DFT results

Q: What does r2SCAN+D3(BJ) give for P incorporated on the Te sublattice (P_{Te}) (site 2 of 2) in Y4SiSbTe2 (P2/m, #10) (25% P)?
A: The N(E) within ~0.4 eV of EF is 0.198 states/eV per atom.